With DFT (PBEsol), we obtain for B segregated at the Σ5 (310)[001] symmetric tilt grain boundary in fcc Ir (one solute atom per 0.94 nm²) (remark: the same calculation in r2SCAN missed its lab check) a solute trapping energy at the most stable trap site relative to an interstitial site in bulk Ir, negative if trapped of -1.95 eV.